Calculated properties

PBEsol gives NaTa2O5 in Pmmn (on the lattice of NaV2O5) a density of states within about 0.4 eV of the Fermi energy of 0.221 states/eV per atom. SCAN gives trigonal Ru2PtAg in No. 156 (at p = 8 GPa) a density of states within about 0.4 eV of the Fermi energy of 0.629 states/eV per atom. r²SCAN predicts that TaNbW2O8 in Cmm2 (+2% biaxial strain in the (010) plane, other dimensions held) (remark: doubtful: the cells may differ in a second way, such as a distortion that only some of them made, so their differences needn't come from the stated change) has a density of states within about 0.4 eV of the Fermi energy of 0.357 states/eV per atom, a strain energy of 33.93 meV atom⁻¹ and a mean biaxial stress (tension positive) of 12.23 GPa. PBEsol gives tetragonal Cs2HgGeBr6 in No. 123 (-2% (001) biaxial strain) a density of states within about 0.4 eV of the Fermi energy of 0.077 states/eV per atom, a strain energy of 5.240 meV atom⁻¹ and a mean biaxial stress (tension positive) of -1.315 GPa. r²SCAN gives trigonal SnSi2 in No. 156 (constrained to the GeSi2 lattice) a density of states within about 0.4 eV of the Fermi energy of 0.081 states/eV per atom. PBE gives CoNiSi4 in R-3m a density of states within about 0.4 eV of the Fermi energy of 0.217 states/eV per atom. optB88-vdW gives monoclinic NbWS3Se in No. 12 (-1.5% (100) biaxial strain) (remark: doubtful) a density of states within about 0.4 eV of the Fermi energy of 0.476 states/eV per atom. WC gives monoclinic ordered Mg0.5Cd0.5CuO2 in No. 6 (Pm chemical order, 46% hetero-pairs) a density of states within about 0.4 eV of the Fermi energy of 0.632 states/eV per atom and a largest local magnetic moment (spin contribution) of 0.005 μ_B.